DFT (r2SCAN) predicts that Ni₅RuGa₆ (space group Cmmm, orthorhombic) has a V/N of 12.2 Å^3/atom.

In experiments on AuAl (P21/m), the density is 10.7 g/cm³ (monoclinic B31). DFT (r2SCAN) predicts that AuAl (space group P2₁/m, monoclinic) has a modulus of rigidity (G) of 40.0 GPa, a Young's modulus of 108 GPa, a ν of 0.35, a D_calc of 10.9 g cm⁻³, an inverse volume compressibility of 109 GPa and a Ranganathan–Ostoja-Starzewski anisotropy index of 2.9.

hybrid DFT (HSE06) predicts that SrNbF₇ (space group P2₁/m, monoclinic) has a computed band-gap energy of 6.88 eV.

hybrid DFT (HSE06) predicts that Ba₂AuTe₃ (space group Cmcm, orthorhombic) has a computed energy gap including spin-orbit interaction of 0.00 eV.

DFT (r2SCAN) gives Mn5Pd6Ga (space group Immm) a plasma energy of 2.47 eV, a root mean square (RMS) electron velocity on the Fermi surface of 3.02 ×10⁵ m/s, a ρλ of 27.0 ×10⁻¹⁶ Ω m², an ωp,min of 1.82 eV, an ωp,max of 2.95 eV and a ρλ product along the best axis of 19.9 ×10⁻¹⁶ Ω m².

DFT (r2SCAN) gives Th₂TaNbN₆ (space group P2₁/c, monoclinic) a size of the Ta NMR quadrupolar coupling CQ of 610 MHz, a highest ν_NQR(Ta) of 121 MHz, a main component Vzz of the EFG tensor at Nb of 3.07 ×10²¹ V/m², a quadrupole asymmetry parameter for niobium of 0.86, a size of the Nb NMR quadrupolar coupling CQ of 23.7 MHz and a highest ν_NQR(Nb) of 3.71 MHz.

r2SCAN shifted to the HSE06 gap gives TbRhO3 (space group Pnma) (remark: 4f levels left out) a computed blueshift of the absorption onset from the bandgap of 0.24 eV, a direct-transition absorption onset at α = 10 × 10⁴ cm⁻¹ of 3.08 eV, an optical absorption coefficient for vertical transitions at a wavelength of 589 nm of 0.00 per μm and a photovoltaic efficiency limit of a 0.5 μm film from direct optical transitions of 6.8 %.

DFT (r2SCAN) predicts that Ti2CBi (space group P63/mmc) has a main component Vzz of the EFG tensor at Ti of 2.73 ×10²¹ V/m², a quadrupole asymmetry parameter for titanium of 0.00, a size of the Ti NMR quadrupolar coupling CQ of 16.3 MHz, a highest ν_NQR(Ti) of 3.49 MHz, a main component Vzz of the EFG tensor at C of 0.24 ×10²¹ V/m² and a quadrupole asymmetry parameter for carbon of 0.00.

r2SCAN+U shifted to the HSE06 gap gives NiTi₃Sn₂(PO₄)₆ (space group R3, rhombohedral) a direct-transition absorption onset at α = 1 × 10⁴ cm⁻¹ of 3.93 eV, a computed blueshift of the absorption onset from the bandgap of 0.00 eV, a direct-transition absorption onset at α = 10 × 10⁴ cm⁻¹ of 4.15 eV, an optical absorption coefficient for vertical transitions at a wavelength of 589 nm of 0.00 per μm and a photovoltaic efficiency limit of a 0.5 μm film from direct optical transitions of 0.1 %.

DFT (r2SCAN) gives Hf3Ag2In3 (space group Immm) a volume-normalized absorption cross section of a small nanosphere in water (400–700 nm) of 13 μm²/μm³ and a volume-normalized absorption cross section of a small nanosphere in water (700–1350 nm) of 4.8 μm²/μm³.

DFT (r2SCAN) gives CsTl₃(SeO₃)₂ (space group P-3, trigonal) a 11 component of the elastic stiffness tensor in Voigt notation of 41.7 GPa, a 12 component of the elastic stiffness tensor in Voigt notation of 29.7 GPa, a 13 component of the elastic stiffness tensor in Voigt notation of 21.1 GPa, a 33 component of the elastic stiffness tensor in Voigt notation of 28.3 GPa, a 44 component of the elastic stiffness tensor in Voigt notation of 8.2 GPa and a 14 component of the elastic stiffness tensor in Voigt notation of -2.3 GPa.

DFT (r2SCAN) gives Ca₃Ni₄Ga₄ (space group I-43m, cubic) an interband ε2 at 3 eV of 9.1 and an interband ε2 at 5 eV of 5.4.

r2SCAN+rVV10 gives C3H5N2O4PZn (space group P21/c) a mean net atomic charge of Zn from Bader analysis of 1.37 e, a mean net atomic charge of C from Bader analysis of 0.62 e, a mean net atomic charge of P from Bader analysis of 3.88 e, a mean net atomic charge of O from Bader analysis of -1.51 e, a mean net atomic charge of N from Bader analysis of -1.35 e and a mean net atomic charge of H from Bader analysis of 0.33 e.

DFT (r2SCAN) predicts that CoAl₂ (space group Fd-3m, cubic) has a bare intraband plasma frequency ħω_p of 3.58 eV, a solar absorptivity of the opaque material of 47 %, a luminous transmittance of a 10 nm thick film of 26 % and an average imaginary part of the interband relative permittivity (800–2500 nm) of 22.

DFT (r2SCAN) gives K₂Ca₂IrO₆ (space group C2/m, monoclinic) a net magnetic moment μ of 0.00 μ_B/atom.

DFT (r2SCAN) gives SrCaSn (space group F-43m) an electron effective mass of 0.55 mₑ.

r2SCAN+rVV10 predicts that wurtzite CuI has a VB1–VB2 splitting of 0.00 eV.

DFT (r2SCAN) gives Ti₅Ge₂Si₂ (space group Cmce, orthorhombic) a 3d-projected electron count per Ti site in the occupied bands of 3.0, an occupied Ti 3d band center relative to the Fermi level of -1.74 eV, a 4s-projected electron count per Ge site in the occupied bands of 1.4, an occupied Ge 4s band center relative to the Fermi level of -8.82 eV, a 4p-projected electron count per Ge site in the occupied bands of 3.1 and an occupied Ge 4p band center relative to the Fermi level of -2.73 eV.

r2SCAN shifted to the HSE06 gap gives Sr2HfZrO6 (space group Fm-3m) a direct-transition absorption onset at α = 10 × 10⁴ cm⁻¹ of 5.97 eV, an optical absorption coefficient for vertical transitions at a wavelength of 589 nm of 0.00 per μm and a photovoltaic efficiency limit of a 0.5 μm film from direct optical transitions of 0.0 %.

DFT (r2SCAN) gives La₂NiSn₃ (space group Cm, monoclinic) a volume-normalized absorption cross section of a small nanosphere in water (400–700 nm) of 15 μm²/μm³ and a volume-normalized absorption cross section of a small nanosphere in water (700–1350 nm) of 5.0 μm²/μm³.

DFT (r2SCAN) predicts that MnNi2Pd (space group P4/mmm) has a V/N of 12.5 Å^3/atom.

DFT (r2SCAN) gives YNiZnSi₂ (space group I-4m2, tetragonal) an interband ε2 at 3 eV of 16 and an interband ε2 at 5 eV of 9.9.

DFT (r2SCAN) predicts that PbCdO₃ (space group R-3, rhombohedral) has a formation enthalpy of -1.12 eV/atom.

DFT (r2SCAN) gives NbCoRhIr (space group Pmmm) a Nb-4d N(EF) per eV per Nb atom of 0.42, a Co-3d N(EF) per eV per Co atom of 0.64, a Rh-4d N(EF) per eV per Rh atom of 0.38 and an Ir-5d N(EF) per eV per Ir atom of 0.41.